Relaxed structures from a DFT study of Pd on S's site in free-standing monolayer 1T-SnS2

They can include metastable forms and reference structures, such as a clean host or a free molecule. Learned potentials proposed many of the starting structures, and made any amorphous part.

A slab (PdS71Sn36, charge -1, net moment 1 μB), relaxed in HSE06:
108
Lattice="21.9573 0 0 -10.9787 19.0156 0 0 0 19" pbc="T T F"
S 1.905 0.951 7.8
S -0.052 4.34 7.793
S 3.819 4.317 7.874
S 5.53 1.055 8.057
S 7.355 4.235 8.128
S -1.87 7.418 8.074
S 1.85 7.428 8.059
S 5.513 7.422 8.133
S -3.667 10.568 8.11
S 0.004 10.584 8.101
S -5.491 13.725 8.112
S -1.818 13.739 8.118
S -7.321 16.856 8.08
S -3.64 16.893 8.099
S 20.018 0.992 8.172
S 9.175 1.063 8.157
S 12.819 1.056 8.228
S 10.999 4.225 8.205
S 14.661 4.21 8.245
S 9.162 7.405 8.187
S 12.811 7.387 8.205
S 16.459 7.369 8.176
S 3.679 10.582 8.164
S 7.328 10.584 8.213
S 10.971 10.574 8.21
S 14.623 10.558 8.158
S 1.85 13.746 8.172
S 5.496 13.741 8.236
S 12.78 13.742 8.184
S 0.022 16.911 8.169
S 3.667 16.905 8.237
S 16.45 1.049 8.269
S 18.349 4.169 8.276
S 9.147 13.764 8.256
S 7.307 16.89 8.276
S 10.956 16.981 8.29
Sn 1.86 3.185 8.832
Sn 3.62 0.001 9.446
Sn -0.019 6.301 9.441
Sn 5.48 3.149 9.504
Sn 3.637 6.337 9.509
Sn -1.825 9.498 9.544
Sn -5.494 15.855 9.547
Sn 10.98 -0.001 9.638
Sn 9.147 3.166 9.619
Sn -3.64 6.323 9.618
Sn 7.313 6.335 9.593
Sn -5.483 9.507 9.587
Sn 1.821 9.505 9.558
Sn 5.485 9.506 9.626
Sn 12.809 9.509 9.638
Sn -7.317 12.685 9.592
Sn -3.66 12.676 9.556
Sn 0.001 12.676 9.576
Sn 3.66 12.677 9.645
Sn -1.829 15.847 9.574
Sn 1.834 15.848 9.644
Sn -9.152 15.874 9.629
Sn -3.664 19.008 9.553
Sn 14.644 0.001 9.706
Sn 18.313 0.01 9.719
Sn -1.719 3.088 9.74
Sn 12.819 3.167 9.681
Sn 16.505 3.157 9.722
Sn 10.98 6.337 9.65
Sn 14.651 6.331 9.663
Sn 9.148 9.511 9.655
Sn 7.322 12.688 9.691
Sn 10.978 12.694 9.672
Sn 5.494 15.851 9.712
Sn 9.157 15.888 9.735
Sn -0.014 0.146 9.753
S 3.49 2.144 10.788
S 1.769 5.107 10.787
Pd 0.602 2.478 10.926
S 7.268 2.115 11.013
S 5.43 5.245 10.969
S -1.782 5.435 11.05
S 0.015 8.424 10.955
S 3.634 8.402 11.018
S -3.655 8.48 11.023
S -5.476 11.627 11.026
S -1.83 11.613 11.005
S 1.814 11.603 11.042
S -7.289 14.78 11.029
S -3.664 14.792 11.005
S -0.02 14.778 11.047
S -5.5 17.985 10.956
S -1.85 17.954 11.038
S 10.945 2.112 11.098
S 9.119 5.278 11.071
S 12.797 5.293 11.116
S 16.478 5.309 11.121
S 7.301 8.425 11.076
S 10.976 8.449 11.099
S 14.648 8.467 11.076
S 5.471 11.591 11.106
S 9.153 11.604 11.125
S 12.828 11.621 11.081
S 3.637 14.771 11.118
S 11.009 14.788 11.132
S -8.988 17.929 11.059
S 1.802 17.95 11.114
S 14.614 2.124 11.154
S 18.26 2.09 11.199
S 7.316 14.766 11.164
S 9.109 17.946 11.207
S 5.471 17.951 11.162
